crystal, symmetry, functional, result
Ag₁₄AuTe, #38, r2SCAN, electron occupation of the 4d subshell per silver atom 9.9; band center ε_4d − EF of occupied Ag states -4.75 eV; electron occupation of the 5d subshell per gold atom 9.7; band center ε_5d − EF of occupied Au states -4.54 eV; electron occupation of the 5s subshell per tellurium atom 1.9; band center ε_5s − EF of occupied Te states -12.14 eV
NdRhSn, #189, r2SCAN, electron occupation of the 5p subshell per tin atom 2.7; band center ε_5p − EF of occupied Sn states -2.67 eV
C24H16FeN10Se2, P-1, r2SCAN+rVV10, "electron occupation of the 1s subshell per hydrogen atom 0.6; hydrogen 1s band centre (filled states only, valence band top at zero) -7.11 eV; electron occupation of the 4p subshell per selenium atom 4.3; selenium 4p band centre (filled states only, valence band top at zero) -2.03 eV"
Fr₄KCl₅, #71, r2SCAN+rVV10, "electron occupation of the 3p subshell per potassium atom 6.0; potassium 3p band centre (filled states only, valence band top at zero) -11.31 eV; electron occupation of the 3p subshell per chlorine atom 5.8; chlorine 3p band centre (filled states only, valence band top at zero) -0.42 eV"
C₈H₆Br₄, #2, r2SCAN+rVV10, "electron occupation of the 2p subshell per carbon atom 3.1; electron occupation of the 1s subshell per hydrogen atom 0.7; hydrogen 1s band centre (filled states only, valence band top at zero) -5.60 eV; electron occupation of the 4p subshell per bromine atom 5.1; bromine 4p band centre (filled states only, valence band top at zero) -1.79 eV"
La3Rh4P4, Immm, r2SCAN, electron occupation of the 5d subshell per lanthanum atom 2.1; band center ε_5d − EF of occupied La states -3.06 eV; electron occupation of the 4f subshell per lanthanum atom 0.2; band center ε_4f − EF of occupied La states -2.06 eV; electron occupation of the 4d subshell per rhodium atom 8.3; band center ε_4d − EF of occupied Rh states -2.98 eV
AgAu₄Zn₈, #25, r2SCAN, electron occupation of the 4d subshell per silver atom 9.9; band center ε_4d − EF of occupied Ag states -5.11 eV; electron occupation of the 5d subshell per gold atom 9.8; band center ε_5d − EF of occupied Au states -5.18 eV; electron occupation of the 3d subshell per zinc atom 10; band center ε_3d − EF of occupied Zn states -7.86 eV
Pd₆ZnSi, #139, r2SCAN, electron occupation of the 4d subshell per palladium atom 9.4; band center ε_4d − EF of occupied Pd states -2.92 eV; electron occupation of the 3d subshell per zinc atom 10; band center ε_3d − EF of occupied Zn states -7.66 eV; electron occupation of the 3p subshell per silicon atom 2.8; band center ε_3p − EF of occupied Si states -4.89 eV
Yb₂RuH₆, #225, r2SCAN, electron occupation of the 5d subshell per ytterbium atom 1.5; band center ε_5d − EF of occupied Yb states -5.49 eV; electron occupation of the 4f subshell per ytterbium atom 13.8; band center ε_4f − EF of occupied Yb states -0.17 eV; electron occupation of the 4d subshell per ruthenium atom 7.5; band center ε_4d − EF of occupied Ru states -3.97 eV
Ca₂Ni₁₆In, #160, r2SCAN, electron occupation of the 3d subshell per nickel atom 8.9; band center ε_3d − EF of occupied Ni states -2.03 eV; electron occupation of the 5s subshell per indium atom 1.3; band center ε_5s − EF of occupied In states -7.19 eV; electron occupation of the 5p subshell per indium atom 2.6; band center ε_5p − EF of occupied In states -4.39 eV
Rb2RhAgH6, P-3m1, r2SCAN, "electron occupation of the 1s subshell per hydrogen atom 1.3; hydrogen 1s band centre (filled states only, valence band top at zero) -2.79 eV"
Mg₅TiIn₂, #38, r2SCAN, electron occupation of the 3d subshell per titanium atom 3.1; band center ε_3d − EF of occupied Ti states -1.00 eV; electron occupation of the 5s subshell per indium atom 1.6; band center ε_5s − EF of occupied In states -5.84 eV; electron occupation of the 5p subshell per indium atom 3.5; band center ε_5p − EF of occupied In states -2.52 eV
NiFeTeO₆, #102, r2SCAN+U, "electron occupation of the 5p subshell per tellurium atom 1.2; tellurium 5p band centre (filled states only, valence band top at zero) -5.97 eV; electron occupation of the 2p subshell per oxygen atom 5.0; oxygen 2p band centre (filled states only, valence band top at zero) -3.18 eV"
PbUO₄, #57, r2SCAN, "electron occupation of the 5f subshell per uranium atom 2.5; uranium 5f band centre (filled states only, valence band top at zero) -2.34 eV; electron occupation of the 2p subshell per oxygen atom 4.6; oxygen 2p band centre (filled states only, valence band top at zero) -2.67 eV"
C₁₁H₁₁ClNO₅Re, #7, r2SCAN+rVV10, "electron occupation of the 2p subshell per nitrogen atom 3.6; nitrogen 2p band centre (filled states only, valence band top at zero) -5.42 eV; electron occupation of the 1s subshell per hydrogen atom 0.7; hydrogen 1s band centre (filled states only, valence band top at zero) -5.78 eV; electron occupation of the 5d subshell per rhenium atom 5.7; rhenium 5d band centre (filled states only, valence band top at zero) -2.22 eV"
hcp Cd, -, r2SCAN, electron occupation of the 4d subshell per cadmium atom 10; band center ε_4d − EF of occupied Cd states -9.46 eV
Ni12AlGe3, P4/mmm, r2SCAN, electron occupation of the 3d subshell per nickel atom 8.9; band center ε_3d − EF of occupied Ni states -2.03 eV; electron occupation of the 3p subshell per aluminum atom 2.4; band center ε_3p − EF of occupied Al states -4.36 eV; electron occupation of the 4s subshell per germanium atom 1.5; band center ε_4s − EF of occupied Ge states -9.77 eV
SnGeSe₃, #162, r2SCAN+rVV10, electron occupation of the 4p subshell per selenium atom 4.4; band center ε_4p − EF of occupied Se states -3.15 eV
Rh₅CuIn₆, #10, r2SCAN, electron occupation of the 4d subshell per rhodium atom 8.5; band center ε_4d − EF of occupied Rh states -2.48 eV; electron occupation of the 3d subshell per copper atom 9.8; band center ε_3d − EF of occupied Cu states -3.45 eV; electron occupation of the 5s subshell per indium atom 1.0; band center ε_5s − EF of occupied In states -6.95 eV
KLiPbCl₄, #11, r2SCAN+rVV10, "electron occupation of the 3p subshell per potassium atom 6.0; potassium 3p band centre (filled states only, valence band top at zero) -11.65 eV; electron occupation of the 6s subshell per lead atom 2.0; lead 6s band centre (filled states only, valence band top at zero) -5.80 eV; electron occupation of the 6p subshell per lead atom 1.2; electron occupation of the 3p subshell per chlorine atom 5.6"
ScPuO4, R-3m, r2SCAN+U, "electron occupation of the 3d subshell per scandium atom 1.1; scandium 3d band centre (filled states only, valence band top at zero) -2.96 eV; electron occupation of the 6d subshell per plutonium atom 1.4; plutonium 6d band centre (filled states only, valence band top at zero) -3.88 eV; electron occupation of the 5f subshell per plutonium atom 4.7; plutonium 5f band centre (filled states only, valence band top at zero) -1.47 eV"
LiTl₂BSe₄, #82, r2SCAN+rVV10, "electron occupation of the 6s subshell per thallium atom 1.6; thallium 6s band centre (filled states only, valence band top at zero) -5.21 eV; electron occupation of the 6p subshell per thallium atom 1.2; electron occupation of the 2p subshell per boron atom 2.4; electron occupation of the 4p subshell per selenium atom 4.4; selenium 4p band centre (filled states only, valence band top at zero) -2.72 eV"
TlMgAsI₆, #149, r2SCAN+rVV10, "electron occupation of the 5p subshell per iodine atom 5.3; iodine 5p band centre (filled states only, valence band top at zero) -1.59 eV"
KCdPdCl₆, #5, r2SCAN+rVV10, "electron occupation of the 3p subshell per chlorine atom 5.5; chlorine 3p band centre (filled states only, valence band top at zero) -2.41 eV"
Na3AlH6, Fm-3m, r2SCAN, "electron occupation of the 3p subshell per aluminum atom 2.2; aluminum 3p band centre (filled states only, valence band top at zero) -3.06 eV; electron occupation of the 1s subshell per hydrogen atom 1.4; hydrogen 1s band centre (filled states only, valence band top at zero) -2.27 eV"
Bi₂CdZrO₆, #146, r2SCAN, "electron occupation of the 6s subshell per bismuth atom 1.8; bismuth 6s band centre (filled states only, valence band top at zero) -8.12 eV; electron occupation of the 6p subshell per bismuth atom 1.3; bismuth 6p band centre (filled states only, valence band top at zero) -3.46 eV; electron occupation of the 4d subshell per cadmium atom 9.9; cadmium 4d band centre (filled states only, valence band top at zero) -6.56 eV"
Ca₃In₂P₄, #58, r2SCAN, "electron occupation of the 5s subshell per indium atom 1.0; indium 5s band centre (filled states only, valence band top at zero) -6.52 eV; electron occupation of the 5p subshell per indium atom 1.8; electron occupation of the 3p subshell per phosphorus atom 4.4; phosphorus 3p band centre (filled states only, valence band top at zero) -2.13 eV"
Np(PO₄)F, #62, r2SCAN+U, "electron occupation of the 2p subshell per oxygen atom 4.9; oxygen 2p band centre (filled states only, valence band top at zero) -3.23 eV; electron occupation of the 2p subshell per fluorine atom 5.5; fluorine 2p band centre (filled states only, valence band top at zero) -3.79 eV"
AgBeAsO₄, #82, r2SCAN, "electron occupation of the 2p subshell per oxygen atom 5.0; oxygen 2p band centre (filled states only, valence band top at zero) -3.88 eV"
La₃Au₈Sn₃, #12, r2SCAN, electron occupation of the 5d subshell per lanthanum atom 2.2; band center ε_5d − EF of occupied La states -2.80 eV; electron occupation of the 4f subshell per lanthanum atom 0.2; band center ε_4f − EF of occupied La states -2.19 eV; electron occupation of the 5d subshell per gold atom 9.6; band center ε_5d − EF of occupied Au states -4.76 eV
KBe₂CrF₈, #148, r2SCAN+U, "electron occupation of the 3p subshell per potassium atom 6.0; potassium 3p band centre (filled states only, valence band top at zero) -10.12 eV; electron occupation of the 3d subshell per chromium atom 3.8; chromium 3d band centre (filled states only, valence band top at zero) -1.93 eV; electron occupation of the 2p subshell per fluorine atom 5.6; fluorine 2p band centre (filled states only, valence band top at zero) -3.23 eV"
Ba₄ScU₃O₁₂, #12, r2SCAN+U, "electron occupation of the 5p subshell per barium atom 5.9; barium 5p band centre (filled states only, valence band top at zero) -13.68 eV; electron occupation of the 3d subshell per scandium atom 1.2; scandium 3d band centre (filled states only, valence band top at zero) -4.58 eV; electron occupation of the 6d subshell per uranium atom 1.5; uranium 6d band centre (filled states only, valence band top at zero) -5.44 eV"